Simulation summary

Calculations on Au2 Cd1 Ge1 Ni2 (P-6m2) with DFT-PBEsol yield a density of states within about 0.2 eV of the Fermi level of 0.629 states/eV per atom.

With r2SCAN+rVV10, we obtain for P1 Pb1 S1 Y1 (P4/mmm) (-4.5% biaxial strain in (001), no Poisson relaxation) (remark: doubtful) a density of states within about 0.2 eV of the Fermi level of 0.052 states/eV per atom.